We ran r2SCAN+rVV10 on orthorhombic Ba2NpS4 (Pbam, no. 55) and found that its distance between the nearest neptunium and sulfur atoms is 2.64 Å and its distance between the nearest barium and sulfur atoms is 3.09 Å. When SnS (R3m) is calculated with r2SCAN+rVV10, the distance between the nearest tin and sulfur atoms is 2.77 Å. We ran r2SCAN on Cr4Ni (Fmmm) and found that its distance between the nearest chromium and nickel atoms is 2.46 Å and its shortest Cr–Cr bond length is 2.53 Å. When D88 pentavanadium trisilicide is calculated with r2SCAN, the shortest V–V bond length is 2.40 Å and the distance between the nearest vanadium and silicon atoms is 2.46 Å.